Relaxed structures from a DFT study of these cases:
- C on O's site with added H near the interface of amorphous SiO2 on amorphous InGaZnO4 (model 2)
- C on O's site near the interface of amorphous SiO2 on amorphous InGaZnO4 (model 2)

They can include metastable forms and reference structures, such as a clean host or a free molecule. Learned potentials proposed many of the starting structures, and made any amorphous part.

A periodic cell (CGa20In20O149Si35Zn20, charge +3, net moment 1 μB), relaxed in HSE06:
245
Lattice="11 0 0 0 11 0 0 0 26.7144" pbc="T T T"
In 8.345 5.778 0.061
O 3.475 9.05 0.085
Zn 9.006 1.167 0.208
O 6.959 1.465 0.176
Zn 10.741 3.533 0.542
O 7.193 3.955 0.551
O 6.654 6.9 0.73
Zn 5.844 0.134 0.875
O 6.754 9.46 0.892
O 9.722 10.549 0.96
Ga 2.526 10.496 1.074
Zn 2.654 7.564 1.171
O 9.723 7.833 1.234
Zn 2.388 2.521 1.709
O 3.909 6.266 1.747
O 9.586 2.444 1.829
O 1.463 9.134 1.813
O 4.22 10.986 1.779
O 1.046 4.06 1.965
O 9.052 5.345 2.04
O 1.637 0.821 2.153
In 8.469 9.211 2.193
Zn 10.704 6.601 2.277
Zn 10.579 0.667 2.397
In 7.882 3.453 2.539
In 5.687 6.67 2.589
O 3.47 3.288 3.063
O 1.426 6.805 3.07
In 2.796 5.218 3.165
O 6.632 2.025 3.367
O 7.411 7.66 3.412
Ga 4.566 10.241 3.451
O 8.941 10.756 3.502
In 10.981 3.459 3.611
O 6.742 5.086 3.635
Ga 1.675 8.587 3.62
Ga 8.456 6.023 3.733
O 3.557 8.728 3.778
O 6.35 10.187 3.826
Zn 4.84 2.371 4.02
Zn 1.929 0.787 4.248
O 0.153 1.558 4.24
Ga 7.413 0.651 4.33
O 9.17 4.089 4.339
O 9.969 6.862 4.318
O 3.879 0.599 4.496
O 4.415 6.216 4.493
O 0.975 9.945 4.672
O 1.513 4.577 5.02
Zn 10.086 0.006 5.125
Zn 6.927 8.682 5.127
Ga 5.773 5.146 5.326
Ga 3.737 7.666 5.525
O 8.624 1.312 5.598
O 4.632 3.624 5.636
In 0.29 6.247 5.742
O 1.81 7.716 5.667
Ga 2.789 3.565 6.026
O 5.037 8.969 6.031
O 6.677 6.774 6.143
O 8.386 9.556 6.122
O 2.35 1.778 6.247
O 6.166 0.99 6.289
In 9.009 3.222 6.293
O 7.115 4.284 6.429
In 4.356 0.028 6.486
Ga 1.168 9.455 6.524
O 9.671 5.358 6.909
O 10.986 10.932 6.918
Zn 7.85 0.406 7.23
Zn 6.145 2.736 7.236
Ga 7.86 5.878 7.246
O 3.974 6.686 7.215
Ga 0.851 1.485 7.332
O 10.819 2.991 7.332
O 2.747 9.924 7.334
Zn 5.597 7.738 7.544
Ga 9.226 8.926 7.581
O 0.025 8.423 7.686
O 2.772 4.021 7.812
O 8.056 2.304 8.124
Zn 10.908 4.6 8.347
O 8.521 7.388 8.305
Ga 2.943 5.767 8.375
O 1.127 6.091 8.53
O 4.485 0.679 8.601
Zn 3.306 2.38 8.749
O 8.456 10.194 8.772
O 1.59 1.407 9.027
O 5.471 3.18 9.014
O 7.057 5.569 9.008
O 5.498 8.808 9.08
In 3.649 9.796 9.206
Ga 0.702 7.8 9.361
Ga 8.631 2.786 9.773
Ga 8.643 6.302 9.826
O 2.557 8.008 9.843
Ga 5.66 4.775 9.867
O 9.452 4.541 9.967
Zn 9.857 10.813 10.01
O 3.888 5.539 10.051
O 10.033 1.702 10.223
In 7.107 9.259 10.217
In 5.357 1.513 10.378
Ga 0.802 2.131 10.489
O 0.18 9.415 10.463
O 10.454 6.949 10.567
O 3.588 2.569 10.728
O 1.201 3.885 10.982
O 7.921 7.434 11.112
O 3.488 10.633 11.117
O 7.431 2.279 11.155
Zn 10.917 5.216 11.327
Ga 3.512 7.247 11.307
Ga 3.041 4.206 11.388
O 6.099 10.8 11.358
O 8.693 10.062 11.511
O 5.982 4.889 11.687
In 1.603 10.119 11.777
O 5.208 7.904 11.88
O 1.015 1.146 12.01
In 9.724 8.356 12.101
O 2.7 5.889 12.359
In 7.649 0.553 12.58
In 6.687 6.616 12.648
O 2.752 8.472 12.598
Zn 6.989 3.569 12.663
In 4.542 9.755 12.715
O 3.493 3.514 13.099
O 10.623 6.181 13.186
In 2.233 1.885 13.441
O 8.181 5.056 13.373
Zn 1.459 7.203 13.488
O 0.333 9.01 13.481
O 6.405 2.022 13.634
O 8.273 7.816 13.703
O 2.28 10.799 13.877
Si 9.534 5.444 14.14
O 8.659 0.071 14.24
O 5.603 10.66 14.201
In 3.582 5.15 14.268
O 5.457 6.198 14.427
Si 1.112 9.957 14.632
Si 5.698 1.149 14.823
O 10.273 4.185 14.867
O 4.19 1.67 15.188
O 1.85 2.835 15.181
O 2.348 6.567 15.177
Si 8.394 7.88 15.303
O 0.051 10.927 15.326
Si 9.466 10.65 15.526
O 9.154 6.352 15.63
O 4.34 8.198 15.711
O 1.776 9.011 15.743
O 8.718 2.887 15.828
Si 5.52 7.096 15.805
O 9.309 9.041 15.86
C 9.66 3.825 16.044
O 6.954 7.797 15.989
Si 3.145 2.576 16.059
Si 2.796 7.84 16.123
O 6.589 1.341 16.163
O 3.906 4.064 16.225
O 8.975 0.443 16.842
Si 8.023 1.728 16.79
O 5.253 6.11 17.04
Si 9.332 5.299 17.134
O 2.828 1.957 17.469
Si 4.625 4.728 17.564
O 2.764 7.566 17.682
O 7.972 5.01 17.915
O 5.749 3.725 18.077
O 10.319 6.118 18.077
O 7.922 2.363 18.257
O 0.564 0.782 18.381
Si 1.831 1.765 18.718
Si 7.242 3.754 18.688
O 3.537 4.933 18.696
O 1.266 3.189 19.216
Si 2.523 7.929 19.243
O 9.779 9.749 19.261
O 0.99 7.534 19.522
O 2.93 9.453 19.526
Si 10.736 0.038 19.577
Si 10.738 6.542 19.64
O 2.807 1.088 19.808
Si 3.666 5.451 20.245
O 3.436 7.035 20.208
O 7.316 3.927 20.261
O 9.809 1.117 20.361
O 0.051 5.155 20.416
O 9.598 7.407 20.391
Si 2.486 10.666 20.507
Si 1.138 3.96 20.638
Si 9.194 8.969 20.601
O 0.891 10.551 20.613
O 5.14 5.231 20.775
O 7.608 9.021 20.952
O 2.54 4.652 21.06
Si 6.38 4.488 21.465
O 0.822 2.837 21.747
Si 9.293 0.562 21.803
O 9.738 9.954 21.822
O 7.675 0.513 21.877
O 3.134 10.679 21.951
Si 7.139 9.993 22.198
O 5.795 3.244 22.291
O 7.202 5.546 22.312
O 5.547 9.871 22.259
O 9.944 1.471 22.96
Si 4.339 10.63 22.999
Si 0.355 2.242 23.171
O 9.533 5.009 23.382
O 8.768 7.422 23.362
O 4.884 1.07 23.474
Si 8.188 5.915 23.531
Si 5.267 2.614 23.656
O 7.735 9.721 23.689
O 1.31 1.223 24.017
O 3.904 3.341 24.199
O 0.369 3.472 24.198
O 0.886 5.988 24.264
O 3.792 9.861 24.294
Si 8.795 8.691 24.362
Si 10.702 4.898 24.465
O 6.42 2.843 24.781
O 3.175 7.307 24.789
O 10.225 9.222 24.81
O 7.494 5.662 24.933
Si 3.947 8.636 25.315
Si 2.003 6.35 25.372
O 5.53 8.328 25.43
Si 1.163 1.262 25.639
Si 3.417 3.514 25.719
O 8.107 8.195 25.777
O 2.697 4.943 25.919
O 10.173 4.92 26.019
O 10.755 1.837 26.194
O 2.344 2.343 26.251
O 1.478 10.804 26.261
Si 6.321 2.914 26.392
Si 6.683 8.236 26.522
O 1.263 7.138 26.581
O 4.71 3.172 26.69
In 10.958 9.046 26.708

A periodic cell (Ga20In20O150Si35Zn20), relaxed in r2SCAN:
245
Lattice="11 0 0 0 11 0 0 0 26.7144" pbc="T T T"
In 10.971 9.018 0.041
O 6.98 1.499 0.146
O 3.448 9.035 0.089
Zn 9.012 1.143 0.23
In 8.415 5.885 0.17
Zn 10.7 3.514 0.619
O 7.203 4.011 0.573
O 6.639 6.966 0.744
O 6.74 9.535 0.91
Zn 5.9 0.265 1.041
O 9.722 10.51 0.973
Ga 2.52 10.49 1.085
Zn 2.643 7.527 1.22
O 9.683 7.739 1.224
Zn 2.337 2.51 1.749
O 3.933 6.216 1.715
O 9.526 2.381 1.785
O 1.432 9.136 1.809
O 4.214 10.994 1.778
O 1.013 4.027 2.016
O 1.608 0.805 2.144
O 9.081 5.306 2.117
In 8.445 9.19 2.23
Zn 10.542 0.684 2.442
Zn 10.681 6.568 2.384
In 7.876 3.415 2.571
In 5.697 6.644 2.617
O 3.522 3.276 2.995
O 1.472 6.802 2.95
In 2.817 5.2 3.193
O 6.592 1.92 3.282
O 7.469 7.602 3.445
Ga 4.57 10.194 3.436
O 8.93 10.761 3.508
Ga 1.668 8.547 3.637
O 6.738 5.035 3.655
O 3.57 8.675 3.709
In 0.04 3.535 3.792
O 6.365 10.124 3.779
Ga 8.486 5.947 3.854
Zn 4.827 2.325 4.005
O 0.142 1.557 4.241
Zn 1.915 0.76 4.252
Ga 7.364 0.622 4.39
O 9.119 4.026 4.383
O 10.057 6.732 4.426
O 3.872 0.557 4.466
O 4.431 6.184 4.483
O 0.955 9.942 4.643
O 1.553 4.583 5.057
Zn 6.927 8.63 5.136
Zn 10.063 10.968 5.134
Ga 5.76 5.092 5.352
Ga 3.749 7.638 5.515
O 8.633 1.286 5.616
O 4.616 3.554 5.614
O 1.842 7.714 5.58
Ga 2.78 3.507 6.046
O 5.05 8.933 6.002
In 0.288 6.28 6.08
O 6.697 6.738 6.144
O 8.393 9.516 6.077
O 6.177 0.946 6.2
O 2.344 1.702 6.217
In 9 3.188 6.377
O 7.058 4.233 6.463
Ga 1.157 9.409 6.496
In 4.339 10.996 6.479
O 10.954 10.854 6.921
O 9.611 5.237 7.039
Zn 7.832 0.373 7.244
O 3.999 6.614 7.173
Ga 0.852 1.395 7.33
Zn 6.103 2.676 7.261
O 10.875 2.933 7.329
Ga 7.837 5.832 7.303
O 2.739 9.854 7.303
Zn 5.608 7.697 7.545
O 0 8.286 7.575
Ga 9.204 8.884 7.564
O 2.798 3.943 7.831
O 8 2.242 8.133
Ga 2.951 5.719 8.349
O 1.102 6.04 8.275
O 8.527 7.363 8.343
Zn 10.946 4.445 8.529
O 4.518 0.625 8.572
Zn 3.321 2.291 8.74
O 8.423 10.163 8.735
O 1.638 1.225 8.991
O 5.417 3.141 9.039
O 7.075 5.537 9.034
O 5.469 8.758 9.07
In 3.61 9.746 9.211
Ga 0.652 7.673 9.361
Ga 8.611 2.709 9.789
O 2.518 7.889 9.796
Ga 5.674 4.75 9.874
Ga 8.693 6.247 9.879
O 9.425 4.429 9.99
O 3.88 5.49 10.024
Zn 9.843 10.755 9.966
O 10.067 1.636 10.094
In 7.083 9.22 10.232
In 5.34 1.462 10.423
Ga 0.838 2.061 10.405
O 0.114 9.294 10.388
O 1.228 3.887 10.595
O 10.507 6.734 10.6
O 3.473 2.437 10.755
O 7.94 7.419 11.133
O 3.45 10.6 11.124
O 7.435 2.242 11.174
Ga 3.028 4.212 11.259
Ga 3.427 7.241 11.343
O 6.072 10.74 11.424
Zn 10.851 4.908 11.487
O 8.703 10.085 11.497
O 6.017 4.916 11.666
In 1.52 10.118 11.717
O 5.123 7.902 11.904
O 1.006 1.169 11.988
In 9.697 8.371 12.139
O 2.548 5.851 12.317
In 7.654 0.529 12.619
Zn 7.047 3.621 12.631
O 2.665 8.465 12.62
In 6.629 6.663 12.688
In 4.509 9.781 12.79
O 3.773 3.587 12.918
In 2.5 1.931 13.165
O 10.61 4.347 13.358
O 8.127 5.205 13.367
O 0.338 9.384 13.409
O 10.441 6.877 13.476
Zn 1.376 7.255 13.488
O 6.479 2.097 13.649
O 8.038 7.987 13.763
Si 9.637 5.496 13.852
O 2.433 10.944 13.936
In 3.474 5.117 14.214
O 8.752 0.165 14.272
O 5.699 10.727 14.251
O 5.414 6.168 14.497
Si 1.192 10.13 14.612
Si 5.785 1.232 14.841
O 2.054 3.084 14.877
O 4.275 1.726 15.228
O 2.332 6.591 15.171
Si 8.376 7.868 15.319
O 0.129 10.982 15.464
O 9.156 6.252 15.627
Si 9.532 10.685 15.553
O 1.829 9.066 15.655
O 4.372 8.211 15.758
Si 3.154 2.654 15.943
O 8.733 3.189 15.88
Si 5.53 7.069 15.857
O 9.297 9.06 15.872
O 6.991 7.705 16.131
Si 2.802 7.874 16.081
O 6.693 1.504 16.169
O 3.923 4.094 16.27
O 9.866 3.87 16.579
O 9.045 0.559 16.847
Si 8.133 1.875 16.793
Si 9.293 5.354 17.089
O 5.212 6.15 17.148
O 2.588 1.995 17.266
Si 4.62 4.736 17.601
O 2.694 7.61 17.657
O 7.912 5.109 17.867
O 5.745 3.738 18.148
O 10.29 6.131 18.082
O 8 2.466 18.289
O 0.48 0.807 18.371
Si 1.758 1.796 18.618
Si 7.264 3.841 18.686
O 3.515 4.892 18.74
O 1.24 3.207 19.205
Si 2.489 7.939 19.222
O 9.773 9.755 19.294
O 2.899 9.461 19.542
Si 10.703 0.072 19.59
O 2.805 1.102 19.644
Si 10.707 6.54 19.635
O 0.962 7.541 19.552
O 3.416 7.042 20.182
O 7.336 4.047 20.269
Si 3.639 5.455 20.264
O 9.765 1.134 20.385
O 0.016 5.155 20.427
O 9.576 7.406 20.415
Si 2.489 10.735 20.457
Si 1.111 3.961 20.635
Si 9.188 8.971 20.632
O 0.892 10.642 20.624
O 5.103 5.257 20.846
O 7.599 9.029 20.988
O 2.501 4.67 21.085
Si 6.372 4.514 21.492
O 0.805 2.815 21.731
Si 9.276 0.573 21.832
O 9.739 9.966 21.849
O 7.654 0.525 21.899
O 3.183 10.826 21.887
Si 7.123 10.003 22.232
O 5.805 3.22 22.271
O 5.53 9.87 22.287
O 7.16 5.545 22.412
O 9.93 1.483 22.987
Si 4.323 10.664 23.005
Si 0.357 2.243 23.178
O 9.526 5.02 23.421
O 8.747 7.443 23.388
O 4.92 1.071 23.528
Si 8.183 5.93 23.603
Si 5.29 2.631 23.67
O 7.743 9.752 23.712
O 1.317 1.22 24.009
O 3.916 3.353 24.195
O 0.389 3.488 24.183
O 0.885 5.998 24.269
O 3.716 9.853 24.251
Si 8.798 8.714 24.396
Si 10.706 4.9 24.501
O 6.453 2.914 24.772
O 3.191 7.303 24.78
O 10.246 9.214 24.825
O 7.536 5.708 25.03
Si 3.928 8.656 25.317
Si 2.011 6.356 25.378
O 5.527 8.404 25.417
Si 1.168 1.258 25.646
Si 3.426 3.513 25.729
O 8.092 8.265 25.806
O 2.697 4.942 25.913
O 10.195 4.907 26.055
O 10.755 1.836 26.179
O 2.355 2.338 26.238
O 1.493 10.797 26.247
Si 6.356 2.968 26.398
Si 6.658 8.31 26.547
O 1.271 7.146 26.577
O 4.733 3.189 26.677
